Within PBEsol, the point defect Cr$_{\mathrm{Sn}}$ in A15 Ta$_{3}$Sn (1 of 8 replaced) is found to have a N(E) within ~0.4 eV of E$_{F}$ of 0.938 states/eV per atom.
Experimentally, bulk NaCl (Fm-3m) has a band gap of 8.97 eV. Within MS2, the (001) surface of rock-salt NaCl (space group Fm-3m) (11.2 Å film) is found to have a calculated electronic band gap of 5.72 eV.
Mg$_{4}$Au$_{2}$Sn (space group R$\bar{3}$m, #166) was studied in HSE06, where its N(E) within ~0.4 eV of E$_{F}$ equals 0.289 states/eV per atom.
LiZrRhPb (space group F$\bar{4}$3m, #216) was studied in r²SCAN+SOC, where its formation enthalpy equals -0.61 eV per atom.
The (010) surface of Ba2AgCu (space group P21/m) (6.9 Å film) was studied in PET-OMAD-S (machine-learned potential), where its surface formation energy equals 0.43 J/m2.
Nb$_{3}$W$_{4}$Mo$_{4}$ (space group C2/m, #12) was studied in r2SCAN, where its cell parameter a equals 28.77 Å, its b lattice parameter equals 4.509 Å, its lattice parameter c equals 2.766 Å, its crystallographic density D$_{x}$ equals 12.96 g/cm3, its average nearest-neighbour interatomic distance equals 2.741 Å and its β (conventional cell) equals 93.77 °.
The point defect Pb$_{\mathrm{Pt}}$ in fcc Pt (1 of 27 replaced) was studied in r²SCAN+rVV10 (remark: doubtful), where its substitution energy equals 0.00 eV.
The point defect Cu$_{\mathrm{Pt}}$ (site 1 of 4) in Pt$_{9}$Zn$_{2}$Sn (space group P4/mmm, #123) (1 of 18 replaced) was studied in PBEsol, where its substitution energy equals 0.09 eV.
Hf$_{2}$Si (space group I4/mcm, #140) was studied in PET-OMat-S (machine-learned potential), where its mean atomic volume equals 18.7 Å³ per atom.
TiIrP (space group P$\bar{6}$2m, #189) was studied in PBEsol, where its elastic tensor component C$_{44}$ equals 91.58 GPa, its isotropic Poisson ratio (VRH) equals 0.319, its longitudinal wave velocity of the polycrystalline aggregate equals 5.897 km s⁻¹, its S-wave velocity of the polycrystalline material equals 3.042 km s⁻¹ and its Debye temperature (elastic) equals 423.4 K.
Within PBEsol, PdFeTe$_{2}$(10$\bar{1}$0) (space group P$\bar{3}$m1, #164) (10.3 Å slab) is found to have a N(E) within ~0.2 eV of E$_{F}$ of 1.100 states/eV per atom, a spin polarization near E$_{F}$ of -42.97 % and a highest spin magnetic moment among all atomic sites of 2.035 μB.
The point defect Ta$_{\mathrm{Mo}}$ in Cr3Si-type Mo$_{3}$Sn (1 of 24 replaced) was studied in PBEsol, where its substitution energy equals -0.39 eV.
Within r2SCAN, the point defect V$_{\mathrm{N}}^{×}$ (site 1 of 2) in Al$_{5}$N$_{4}$As (space group Cm, #8) (supercell size: 30 atoms) is found to have a mean radial shift ⟨Δr⟩ of the defect's first neighbours (negative if inward) of 0.001 Å and a maximum change in position of a host atom of 0.337 Å.
The point defect V$_{\mathrm{Sb}}^{×}$ (site 4 of 8) in GaAl$_{7}$Sb$_{8}$ (space group Cm, #8) (supercell size: 32 atoms) was studied in HSE06, where its calculated largest E$_{g}$ near the Fermi energy equals 0.302 eV and its calculated energy separation between the highest filled and lowest empty states equals 0.000 eV.
Within HSE06, a neutral As-on-Ga antisite (site 2 of 2) in Ga3Al5As8 (space group Cm) (64-atom cell, from the pure elements) (remark: doubtful: it includes the strain energy of another functional's geometry) is found to have a defect formation enthalpy ΔH$_{f}$ of 2.48 eV.
Nb$_{3}$W$_{4}$(0001) (space group R$\bar{3}$m, #166) (12.9 Å slab) was studied in r2SCAN, where its average nearest-neighbour interatomic distance equals 2.683 Å, its film thickness t from the outermost nuclear positions equals 11.73 Å and its minimum atomic pair distance r$_{min}$ equals 2.617 Å.
Hf$_{3}$SnTe$_{4}$ (space group I4mm, #107) was studied in rVV10, where its Hill shear modulus equals 23.11 GPa, its Young's modulus (Voigt–Reuss–Hill average) equals 58.01 GPa, its maximum phonon frequency at Γ (simulation cell) equals 156.2 cm^-1 and its isotropic Poisson ratio (VRH) equals 0.255.
Within HSE06, FeRhNi$_{2}$ (space group I4/mmm, #139) (remark: doubtful: it includes the strain energy of another functional's geometry) is found to have a formation enthalpy of -0.23 eV per atom.
In$_{3}$GaN$_{4}$(11$\bar{2}$0) (space group R$\bar{3}$m, #166) (4.8 Å slab) was studied in vdW-DF2 (remark: doubtful), where its work function equals 4.78 eV.
CsPbCl$_{2}$Br (space group P4/mbm, #127) was studied in HSE06, where its mean atomic volume equals 37.5 Å³ per atom.
The point defect V$_{\mathrm{F}}^{×}$ (site 1 of 2) in NaNiF$_{3}$ (space group Cmcm, #63) (supercell size: 30 atoms) was studied in r2SCAN (remark: not the ground state), where its maximum change in position of a host atom equals 0.120 Å.
WRh$_{3}$Al$_{2}$(110) (space group P4/mmm, #123) (12.1 Å slab) was studied in PBEsol, where its N(E) within ~0.2 eV of E$_{F}$ equals 0.439 states/eV per atom.
NbIr$_{2}$(001) (space group I4$_{1}$/amd, #141) (18.0 Å slab) was studied in LDA (remark: doubtful: it includes the strain energy of another functional's geometry), where its surface formation energy equals 3.31 J/m2.
The point defect V$_{\mathrm{Pd}}^{×}$ (site 3 of 4) in Pt$_{2}$Pd$_{8}$Bi (space group P$\bar{1}$, #2) (supercell size: 33 atoms) was studied in HSE06, where its N(E) within ~0.4 eV of E$_{F}$ equals 0.812 states/eV per atom.
Hf$_{2}$CN$_{4}$(11$\bar{2}$0) (space group P$\bar{3}$m1, #164) (7.0 Å slab) was studied in HSE06, where its calculated E$_{g}$^dir equals 3.163 eV.
Within r²SCAN+D3(BJ)-ATM, Sn substituting for Sb (site 1 of 2) in In5AlP4Sb2 (space group P3m1) (1 in 6) (remark: doubtful: it includes the strain energy of another functional's geometry) is found to have a substitution energy of 0.58 eV.
Within LDA, Pd$_{5}$Ni(110) (space group P4/mmm, #123) (7.7 Å slab) is found to have a work function of 5.32 eV.
Within r2SCAN, Y$_{2}$Cu$_{2}$P$_{3}$ (space group P$\bar{1}$, #2) is found to have a N(E) within ~0.4 eV of E$_{F}$ of 0.119 states/eV per atom.
Within HSE06@PBE, the (0001) surface of α-Ga2O3 (space group R-3c) (9.0 Å film) is found to have an ionization potential (IP) of 7.98 eV.
The point defect Ba$_{\mathrm{Cs}}$ in Cs$_{2}$AuH$_{5}$ (space group I4mm, #107) (1 of 8 replaced) was studied in LAK (remark: doubtful), where its net spin magnetisation per cell equals 0.416 μB and its highest spin magnetic moment among all atomic sites equals 0.031 μB.
Within PBEsol, La$_{3}$B$_{4}$(100) (space group Immm, #71) (4.8 Å slab) is found to have a surface formation energy of 1.60 J/m2.
Vanadium substituting for Ti in CaPd$_{3}$Ti$_{4}$O$_{12}$ (space group Im$\bar{3}$, #204) (1 of 8 replaced) was studied in PBE0, where its calculated largest E$_{g}$ near the Fermi energy equals 1.006 eV, its calculated energy separation between the highest filled and lowest empty states equals 0.000 eV, its net spin magnetisation per cell equals 1 μB and its highest spin magnetic moment among all atomic sites equals 1.032 μB.